Formula	Space group	Case	Method	Remark	Result
O(2×1)/Mo(110) with threefold-hollow adsorption at θ_O = 0.5	-	N atom (in C2H6N; bonded to 2 C, and to 2 Mo of the surface) of reacted ZrCp(NMe2)3 (split into C9H17N2Zr (on Mo and O) and C2H6N (on Mo)), 0.89 nm⁻² coverage	r²SCAN+rVV10	other products may be lower	shortest bond length N-C 1.45 Å; longest bond length N-C 1.47 Å; shortest bond length N-Mo (to the surface) 2.13 Å; longest bond length N-Mo (to the surface) 2.21 Å; height above the adsorbate-free surface's top heavy atom 0.7 Å
parallel bilayer of MgCl2 on H-MoTe2 sliding from AbA BcA to AbA CaB stacking	-	stacking listed bottom to top, anions in uppercase, layers strained to a common in-plane lattice constant	DFT-LDA	not checked against measurements	lattice constant 3.495 Å; change in the electrostatic potential step (vacuum above minus below) -3.0 mV; switchable 2D polarization (half the magnitude of the change in the vertical dipole per area) 0.013 pC/m; sliding barrier (out of AbA BcA stacking) 14.68 meV per unit cell; sliding barrier per area (out of AbA BcA stacking) 1.388 meV/Å²; sliding barrier (out of AbA CaB stacking) 4.12 meV per unit cell
solid Cu(C7H11N2)2 (C7H11N2 has SMILES CC([NH-])=CC1=NCCC1)	-	molecular crystal, space group P-1, Z = 2 in the primitive cell	rev-vdW-DF2	this method missed its lab check on differences between like compounds	change in zero-point energy on sublimation -5.6 kJ/mol
amorphous Si2N2O (1.7 NH2/nm², 3.4 OH/nm², 3.4 NH/nm²)	-	reaction O-H* + Ru(tmm)(CO)3 → O-Ru(CO)3(tmm·H)* (Ru(tmm)(CO)3 = tricarbonyl(trimethylenemethane)ruthenium) at a full inhibitor layer of (dimethylamino)trimethylsilane (bound by SiMe3(NMe2) + H* → SiC3H9* + C2H7N; 2.5 per nm²), less one molecule per cell,, supercell area 1.18 nm², p_gas = 10 Pa	transition-state theory on ωB97M-V//r²SCAN+rVV10	not checked against measurements; its edge-sharing tetrahedra may be unusually reactive; one patch of a glass that a learned potential made; the product can fall back, so it assumes a further step that takes 1 s; the slab has a lower form; with estimated vibrations	log10 of the net rate per site in s⁻¹, ignoring competing reactions (150 °C) -21.3; log10 of the net rate per site in s⁻¹, ignoring competing reactions (250 °C) -18.2; log10 of the net rate per site in s⁻¹, ignoring competing reactions (350 °C) -17.4
Al-Nb co-doped m-HfO2 (P21/c), 6.25 cat% Al and 6.25 cat% Nb	-	in-plane cell vectors of the polar phase's (001) plane scaled by -2% biaxial strain, own orientation of lowest energy, one special quasi-random Hf28Al2Nb2O64 cell	r²SCAN+rVV10	-	mean Bader charge of Al 2.60 e; mean Bader charge of Hf 2.71 e; mean Bader charge of Nb 2.89 e; mean Bader charge of O -1.36 e
monoclinic ZrO2	P21/c	W on Zr's site, net spin 1 μB at charge +1 and 2 μB at charge 0	HSE06 hybrid DFT	-	transition level above valence band (+1/0) 3.54 eV; transition level below conduction band (+1/0) 1.75 eV
F on Se's site in free-standing monolayer 1T-HfSe2	-	-	r²SCAN+rVV10	depends on the cell's size; not checked against measurements	formation energy when neutral (from F2 gas and solid Se) -2.25 eV
AlN(10-10) passivated with NH2 on Al and H on N, one on each top-layer atom	-	reaction N-AlMeCl* + NH3 → N-AlCl(NH2)* + CH4 (co-reactant's ligand exchange; following N-H* + AlMe2Cl → N-AlMeCl* + CH4; the grafted Al is bonded to one N and one NH2 of the surface), in-plane supercell area 0.93 nm²	rev-vdW-DF2//r²SCAN+rVV10	not checked against measurements	adsorption energy before reaction (negative if bound) -0.37 eV; reaction energy (from the separated reactants to the separated products) -1.01 eV; reaction energy (from the separated reactants to the separated products, at the best site found) -1.10 eV; reaction energy (from the separated reactants to the adsorbed products, before desorption) -1.21 eV; desorption energy of the gaseous product 0.20 eV
gaseous YCl3(NHMe2)	-	name: trichloro(dimethylamine)yttrium	ωB97M-V without VV10//ωB97X-D3(BJ)	not checked against measurements	mean static electronic polarizability 16.9 Å³
4H-SiC	-	copper on the silicon site, 4H polytype, charge 0, spin 3/2, on the hexagonal site of Si, about C3v symmetry, nucleus: Si with 4 C at 1.86 to 1.89 Å, 3.09 Å from the atom with the most spin, mean of 6 alike	DD-PBE0 on HSE06 geometries	-	net spin on the atom (in its Voronoi cell) 0.013 electrons
a-WO3 with 4.1 OH/nm² (W native oxide model)	-	reaction OH* + BuSH → SBu* + H2O (BuSH = butanethiol), supercell area 1.46 nm², p_gas = 10 Pa	transition-state theory on ωB97M-V//r²SCAN+rVV10	r2SCAN+rVV10 missed its lab check on sticking probabilities; an upper limit; from a constrained structure, not a true saddle; one patch of a glass that a learned potential made; with estimated vibrations	Arrhenius activation energy of the reaction from the adsorbed state (250 °C) 1.71 eV; log10 of the rate constant of the reaction from the adsorbed state in s⁻¹ (250 °C) -3.5; log10 of the reaction probability per collision (250 °C) -13.7
elementary step Mo(CO)3* + * → Mo(CO)2* + CO* on tetragonal MoSi2(112) with Si termination	-	-	RPBE//rev-vdW-DF2	this method puts whole depositions too far uphill	reaction energy (each species adsorbed separately) 0.52 eV
LuZn2	Imma	r2SCAN structure, axes a < b < c	DFT (PBEsol)	-	ballistic conductance per area (across the (001) plane) 0.486 ×10¹⁵ S/m²; ballistic conductance per area (across the (100) plane) 0.629 ×10¹⁵ S/m²; ballistic conductance per area (across the (010) plane) 0.566 ×10¹⁵ S/m²; ballistic conductance per area (across the (110) plane) 0.630 ×10¹⁵ S/m²; ballistic conductance per area (across the (101) plane) 0.608 ×10¹⁵ S/m²; ballistic conductance per area (across the (011) plane) 0.555 ×10¹⁵ S/m²
CHCHCHCHC on Ru(10-15)	-	-	rev-vdW-DF2	-	shortest bond from adsorbate C to surface Ru 2.03 Å; shortest bond from adsorbate H to surface Ru 1.81 Å; longest C-C bond length within the adsorbate 1.48 Å; longest C-H bond length within the adsorbate 1.22 Å
reaction of the OH⁻ anion with Hf(OH)3–OHf(OH)3 (model compound for HfO2) that cleaves the Hf–O linkage in water	-	no further explicit waters, etchant at 1 mol/L, hydrolysis	PBE0-D3(BJ)/SMD//B3LYP-D4	this method missed its lab check; includes the metal's uptake of water; the metal may hold too few waters; with so few waters the separated reactants lie too high, so the etchant seems too reactive; forms with a further bridge, which can be much lower, were left out	Gibbs energy of the reactant complex relative to the separated reactants (25 °C) -91.0 kJ/mol; Gibbs energy of the transition state relative to the separated reactants (Hf-O breaks, 25 °C) -2.5 kJ/mol; Gibbs energy of the product complex relative to the separated reactants (25 °C) -9.6 kJ/mol
reactant complex for gas-phase oxidative addition of NH3 to PtCl2(CO) to give PtH(NH2)Cl2(CO)	-	singlet state	r²SCAN-D4//ωB97X-D3(BJ)	not checked against measurements	enthalpy at 298 K relative to the separated reactants -193.9 kJ/mol
reaction TiCl4* + AlI2* → AlClI2* + TiCl3* on the Al-terminated Al3Ti(110) surface	-	-	rev-vdW-DF2	the saddle has no imaginary mode on a rigid slab; the program warned about an electronic state	Ti-Cl distance in the transition state (breaking bond) 3.64 Å; Cl-Al distance in the transition state (forming bond) 2.28 Å; net Bader charge on the adsorbate in the transition state -2.15 e; zero-point correction to the forward barrier -0.02 eV
low quartz (SiO2)	-	carbon interstitial, charge +1, spin 1/2, about C1 symmetry, nucleus: Si with 3 O at 1.58 to 1.59 Å and 1 C at 2.00 Å, 2.64 Å from the atom with the most spin	DD-PBE0 on HSE06 geometries	a lower, rearranged state exists; the isotropic part lacks core polarization	isotropic ²⁹Si hyperfine coupling a -157 MHz; axial ²⁹Si hyperfine coupling b (A∥ = a + 2b) -15.8 MHz
otherwise H-covered Si(001)-2×1	-	band of the rock of SiH3 bonded to Ge (4 modes per cell) at the reacting site after the step Si2H6(g) → SiH3* + SiH3* (at neighbouring atoms of two dimers in one row (bare Ge and bare Ge)), 2.4 nm² cell	DFT (PBEsol)	not checked against measurements; the product may have lower forms; rough, from few k-points	infrared intensity (per cell, summed over both in-plane directions) 19 km/mol
nonpolar orthorhombic Pbcn polymorph of Hf0.5Zr0.5O2	-	in-plane cell vectors of the polar phase's (001) plane scaled by -2% biaxial strain, own orientation of lowest energy, one special quasi-random Hf16Zr16O64 cell	r²SCAN+rVV10	not checked against measurements	shortest edge of the pseudocubic cell 4.939 Å; middle edge of the pseudocubic cell 5.145 Å; longest edge of the pseudocubic cell 5.724 Å
bare Ge(100), with buckled dimers (p(2×2))	-	C atom (in C3H9Si; bonded to 3 H and Si; one of 3 alike) of the adsorbed product of the step SiMe3(NMe2) → SiMe3* + NMe2*, coverage 0.78 per nm²	r²SCAN ΔSCF on r²SCAN+rVV10 geometries	not checked against measurements; the product may have lower forms	core-level C 1s binding-energy shift (relative to C bonded to 3 H and Si in gaseous SiMe3(NMe2)) -0.93 eV; initial-state part of the C 1s shift (relative to C bonded to 3 H and Si in gaseous SiMe3(NMe2)) 0.91 eV; final-state (screening) part of the C 1s shift (relative to C bonded to 3 H and Si in gaseous SiMe3(NMe2)) -1.84 eV
Fe adatom on free-standing DV-graphene	-	-	HSE06+rVV10 on r²SCAN+rVV10 geometries	the same calculation in r2SCAN+rVV10 missed its lab check; may not be converged	energy relative to the free atom (at the transition state for passing through) -5.34 eV; energy relative to an adatom on the pristine sheet (at the transition state for passing through) -5.20 eV
an isolated pair of neutral Fe and Xe atoms	-	lowest electronic state found, classical scattering by the repulsive part of the potential, by centre-of-mass energy	scalar-relativistic MP2	not checked against measurements; less sure, as one determinant describes the pair poorly	momentum-transfer cross section (at 100 eV) 4.52 Å²; momentum-transfer cross section (at 300 eV) 2.82 Å²; momentum-transfer cross section (at 1000 eV) 1.52 Å²
MgO	Fm-3m	Li on Mg's site next to a vacancy of Mg, in its lowest form at each charge	HSE06 hybrid DFT	not checked against measurements	relaxation volume (charge 0) 4.6 Å³
amorphous InGaZnO4 of low density (5.53 g/cm³)	-	Ga atom (neighbours O at 1.83, 1.85 and 1.87 Å; H at 1.63 Å; nearest metal Ga at 3.10 Å; 1.63 Å from the defect) at an O vacancy holding one H (charge +1; as H on metal; the missing O was bonded to 1 Ga and 2 Zn; nearest metals Ga at 1.7 Å, Zn at 1.8 Å, Zn at 2.4 Å, Zn at 3.3 Å and Zn at 3.4 Å)	r2SCAN meta-GGA	such values missed their lab check; a learned potential made the glass	quadrupole coupling C_Q of ⁷¹Ga -10.3 MHz; field-gradient asymmetry η 0.62
CF2 adsorbed on fluorinated bixbyite Y2O3(111), with 3.1 bridging F per nm²	-	coverage 0.52 per nm², reacted: split into CF (on O and Y) and F (on Y), 1 C-F bond opened	RPBE-D3//r²SCAN+rVV10	not checked against measurements; other products may be lower	reactive adsorption energy from the gas (negative if exothermic) -2.82 eV
the gas-phase dissociative ionization e⁻ + AlH2(nBu) → AlH2 + nBu⁺ (rearranged) + 2 e⁻	-	-	B2GP-PLYP-D3(BJ)//ωB97X-D3(BJ)	not checked against measurements	thermochemical threshold energy at 0 K 10.29 eV
SiHCl3/IrSi(011), Si-terminated, axes b < a < c	-	-	detailed balance with unit sticking on rev-vdW-DF2	this method missed its lab check on binding energies	log10 of the desorption rate constant in s⁻¹ (200 °C) 11.3; log10 of the desorption rate constant in s⁻¹ (300 °C) 12.0; log10 of the desorption rate constant in s⁻¹ (400 °C) 12.5
H⁻ production by DEA to gas-phase SiH2Cl2 with SiHCl2 as the neutral fragment	-	-	r²SCAN-D4//ωB97X-D3(BJ)	not checked against measurements	thermochemical threshold energy at 0 K 2.99 eV
substitutional Sr on the Al site at the 180° domain wall lying in the (10-10) plane of wurtzite AlN	-	zigzag-type IDB*, defect charge state -1, defect coverage of one per 93 Å² of wall, planar wall displacement	r²SCAN on r²SCAN+rVV10 geometries	not checked against measurements	barrier for the same area of wall without the defect 3.110 eV
amorphous Ga2O3	-	O atom (bonded to 3 Ga at 1.85 to 1.93 Å) (the lower in coupling of 2 such), defect-free, quenched sample 3	r²SCAN with semicore states	such values missed their lab check; a learned potential made the glass	quadrupole coupling C_Q of ¹⁷O 5.50 MHz
Cu4 adsorbed on the fluorinated α-Al2O3(0001) surface with 15.3 bridging F atoms per nm²	-	lowest-energy 2D structure, lying flat	r²SCAN+rVV10	-	shortest Cu-Cu distance within the cluster 2.23 Å; shortest distance to a surface F atom 2.84 Å; net Bader charge on the cluster 0.09 e; net Hirshfeld spin moment on the cluster 0.0 μB; adhesion energy against the free cluster frozen in this shape (positive if bound) 0.42 eV